Compound	Symmetry	System	Theory	Remark	Result
YCoGe2 (yttrium cobalt germanide)	Cmcm	r2SCAN-relaxed structure, c < a < b	r²SCAN	-	ρλ along the a axis at constant λ 11.6 ×10⁻¹⁶ Ω m²; ρ₀λ product along b (constant mean free path approximation) 36.3 ×10⁻¹⁶ Ω m²; c-axis ρ₀λ figure of merit in the constant-mean-free-path approximation 9.30 ×10⁻¹⁶ Ω m²; resistivity times electron mean free path (same λ for all states, from the directional mean of the conductivity) 13.5 ×10⁻¹⁶ Ω m²
isolated neutral Tc–W atom pair	-	lowest state found, V(r)/(Z_1Z_2e²/4πε_0r)	scalar-relativistic r2SCAN	not checked against measurements; r2SCAN's free Tc atom has a configuration that isn't the lowest in CCSD(T); lacks spin-orbit coupling, which matters here	screening function at an interatomic distance of 1.8 Å -0.000101; screening function at an interatomic distance of 2 Å -0.000160
shorted metal-insulator-metal capacitor with NiAl(110) electrodes and a wurtzite AlN(0001) dielectric	-	film thickness 8 cation planes, CsCl-structured NiAl strained in-plane to match the film, atomically sharp interfaces, single-domain state	HSE06 band edges on the r2SCAN+rVV10 line-up	this method missed its lab check; the electrode is strained by up to 6.0%	Φn (P pointing away from the interface) 2.40 eV; electron barrier height for polarization directed toward the interface 2.88 eV; hole SBH at the interface on the tail side of the polarization vector 3.29 eV; hole SBH at the interface on the head side of the polarization vector 2.81 eV
rock-salt MgO with 8 Be for Mg in 16 formula units	-	one quasi-random cell, stress-free, space group P1, pseudocubic axes a ≤ b ≤ c	PBEsol on r2SCAN+rVV10 geometries	not checked against measurements; the rock-salt cell is probably only metastable	mean Be Born charge Z* parallel to a 1.84 e; mean Born charge of beryllium in the b direction 1.80 e; avg. Be Born effective charge (BEC, cc component) 1.78 e; mean Mg Born charge Z* parallel to a 1.98 e; mean Born charge of magnesium in the b direction 1.98 e; avg. Mg Born effective charge (BEC, cc component) 2.03 e
V3B2 (vanadium boride)	P4/mbm	geometry optimized at the r²SCAN level	PBEsol + Boltzmann transport with a constant mean free path	not checked against measurements	relative resistivity change in a transverse magnetic field (orbital effect, averaged over three axes, B times mean free path of 100 T nm) 1.5 %; relative resistivity change in a transverse magnetic field (orbital effect, averaged over three axes, B times mean free path of 1000 T nm) 31 %; ordinary (orbital) longitudinal magnetoresistance averaged over three axes at a field–mean-free-path product of 100 T nm 0.43 %; ordinary (orbital) longitudinal magnetoresistance averaged over three axes at a field–mean-free-path product of 1000 T nm 6.7 %
the gas-phase dissociation MoCl3(PMe3)2 → MoCl2(PMe3)2 + Cl	-	-	ωB97M-V//ωB97X-D3(BJ)	not checked against measurements; a ground state's spin is unsure	bond cleavage energy at 0 K 3.60 eV
Ge	Fd-3m	In on Ge's site at the intrinsic stacking fault on (111), charge 0, with its carrier, as in a heavily doped crystal, relative to its site in the bulk	PBEsol on rescaled r2SCAN geometries (VASP)	not checked against measurements	E_site at d = 0.4 Å from the fault center (hexagonal layer) -0.084 eV; E_site at d = 2.9 Å from the fault center (hexagonal layer) -0.061 eV
reaction Ti(CH3)Cl3(g) + 2 [AlI3]2(g) + 13/2 H2(g) → TiAl(s) + 3 AlCl(g) + CH4(g) + 12 HI(g)	-	-	ωB97M-V with measured sublimation enthalpies and rev-vdW-DF2's formation energy of the solid	this method missed its lab check	ΔH(298 K) of reaction 15.54 eV
gas-phase EI fragmentation pathway C2F3Br + e⁻ → C2F3 + Br⁺ + 2e⁻	-	parent molecule: bromotrifluoroethylene	B2GP-PLYP-D3(BJ)//ωB97X-D3(BJ)	this method's mean absolute error is over its lab check's limit	0 K thermochemical threshold energy 15.12 eV
gaseous TiHF⁻	-	doublet, anion of: fluorohydridotitanium	ωB97M-V//ωB97X-D3(BJ)	a ground state's spin is unsure; spin-contaminated	electronic energy of the S = 3/2 state relative to the S = 1/2 state 0.13 eV
amorphous HfO2 with 6.7 OH per 100 Å² of surface	-	reaction [C6H6N]* + Hf(MeCp)2Me2 → Me* + [C6H6N]Hf(MeCp)2Me (Hf(MeCp)2Me2 = dimethylbis(methylcyclopentadienyl)hafnium) at a full inhibitor layer of aniline (bound by aniline + OH* → C6H6N* + H2O; 4.2 per nm²), less one molecule per cell,, A = 1.19 nm², P = 10 Pa	transition-state theory on r2SCAN+rVV10	not checked against measurements; one patch of a glass that a learned potential made; with estimated vibrations	Arrhenius activation energy for product desorption into the gas phase at 250 °C 1.12 eV; log10 of the product desorption prefactor in s⁻¹ (250 °C) 19.9; common logarithm of k_des in s⁻¹ for the volatile product at 250 °C 9.0
(110) facet of MgF2	-	reaction Mg* + F* + Si(CH3)3(OCH3)(g) → Mg(OCH3)* + SiF(CH3)3(g) at a top Mg atom (originally bonded to 5 F), periodic surface cell, 1.58 nm² in area	rev-vdW-DF2//r2SCAN+rVV10	not checked against measurements	ΔE of ligand uptake 0.12 eV